Simulation summary

When trigonal ordered CaGeI₀.₅Cl₂.₅ [P3m1] is calculated with HSE06 with spin-orbit coupling, the HSE06 overall share of conduction-band-edge spins along a single axis is 50 %, the valley splitting energy at the top of the valence band with the HSE06 hybrid functional is 0.000 meV and the difference between the minimum direct gap and the fundamental gap (HSE06+SOC) is 0.00 eV.